Sn3NiCu2S8 (R-3m); r²SCAN; electrons per atom (filled shells, Cu 3d) 9.7; band centre from the valence band top (filled shells, Cu 3d) -1.70 eV; electrons per atom (filled shells, Ni 3d) 8.5; band centre from the valence band top (filled shells, Ni 3d) -2.46 eV; electrons per atom (filled shells, Sn 5s) 1.2; band centre from the valence band top (filled shells, Sn 5s) -8.44 eV
IrZr2 (Pnma); r²SCAN; states at Fermi level with spin-orbit coupling 0.72 per eV per atom; cohesive energy with spin-orbit coupling 6.62 eV/atom
C12H7FeNO3S3 (P2_1); r²SCAN; r2SCAN gap without the coupling 1.04 eV
Cu2NpGe2 (I4/mmm); r²SCAN; reflectance (450 nm) 47 %; reflectance (550 nm) 49 %; reflectance (633 nm) 51 %; reflectance (650 nm) 52 %
V3Ti3N (Fd-3m); r²SCAN; nearest neighbours (Ti–N) 2.13 Å; nearest neighbours (V–V) 2.47 Å
Ba2PdO4 (I4/mmm); r²SCAN; electrons per atom (filled shells, Ba 5p) 5.9; band centre from the Fermi level (filled shells, Ba 5p) -10.77 eV; electrons per atom (filled shells, Pd 4d) 7.9; band centre from the Fermi level (filled shells, Pd 4d) -3.69 eV; electrons per atom (filled shells, O 2p) 5.1; band centre from the Fermi level (filled shells, O 2p) -2.01 eV
YLiKCl5 (C2/c); r²SCAN+rVV10 shifted to the HSE06 gap; refractive index at long wavelengths 1.64; electronic permittivity 2.70; refractive index at 589 nm 1.66; birefringence at long wavelengths 0.019; birefringence at 589 nm 0.020; Abbe number 43
Mn2Rh3In (Cmmm); r²SCAN; bulk modulus 173 GPa
AuTi3CN (P-3m1); r²SCAN; electrons per atom (filled shells, N 2p) 4.2; band centre from the Fermi level (filled shells, N 2p) -5.69 eV
Hf3Sc4O12 (P-1); HSE; theoretical least direct gap 6.09 eV; theoretical band gap with spin-orbit coupling 6.01 eV; theoretical least direct gap with spin-orbit coupling 6.09 eV
Zr2Te3 (C2/m); r²SCAN+rVV10; theoretical band gap with spin-orbit coupling 0.00 eV
ZrLa4P5 (I4); r²SCAN+rVV10; quadrupole coupling size (Zr) 35.2 MHz; highest NQR line (Zr) 10.6 MHz